Calculated properties

Calculations on carbon disulfide (P4$_{2}$/mnm, tetragonal) with HISS yield an electron effective mass m* of 1.49 m_0. With rev-vdW-DF2, we obtain for Re3Se2Te4 (P-6m2) an E$_{form}$ of 0.2 eV per atom. Calculations on SrPbSn$_{2}$O$_{6}$ (P4$_{2}$/mcm, tetragonal) with DFT (PBEsol) yield a V/N of 13 Å³ per atom. Calculations on URu₂Si₂ (I4/mmm) with HISS (remark: not the ground state) yield a density of states N(E) averaged over approximately E$_{F}$ ± 0.4 eV of 0.347 states/eV per atom and a highest spin magnetic moment among all atomic sites of 1.931 μ_B. As measured, it has an ordered moment of 0.03 μB (for U, low temperature ordered moment).